First-principles data

crystal & functional & remark & ΔE$_{r}$ (each adsorbed species calculated separately) [eV] \\
\hline
surface reaction NHN_ads → NH_ads + N_ads on single-crystal Mo(321) & rev-vdW-DF2 & not checked against measurements & -2.18 \\
decomposition of adsorbed cyclo[CH$_{2}$CH$_{2}$CHCHCH] to adsorbed cyclopentadiene and adsorbed H on Ru(10-11) & r²SCAN+rVV10//rev-vdW-DF2 & not checked against measurements & -0.75 \\